| compound | space group | theory | remark | energy of mixing ΔE_mix (reference states: TiNb₂Ge₆ and TiNb₂Si₆, both in space group C222) [meV atom⁻¹] |
|---|---|---|---|---|
| TiNb₂Si₃Ge₃ | C2, No. 5 | optB88-vdW | doubtful: it includes the strain energy of another functional's geometry | 26.48 |